[HSE06+D3] ordered HfS1.5Se0.5 (space group Pm), isolated sheet, 2 layers: cleaving energy = 0.3 J m⁻²
[DFT-HSE06] Al3Ni7 (space group C2/m), neutral Al-site vacancy (next to 2 Al and 10 Ni), 30-atom cell: DOS within ~0.4 eV of EF = 0.510 states/eV per atom
[DFT-HSE06] ZnSr2PAs (space group Cmc2_1): computed Eg (direct) = 1.318 eV, hole effective mass (harmonic mean over directions) = 0.347 m₀
[HISS] lanthanum iron oxide (LaFeO3) (space group R-3c), (11-20) slab, 5.4 Å film: magnetic moment = 1.0 μ_B/atom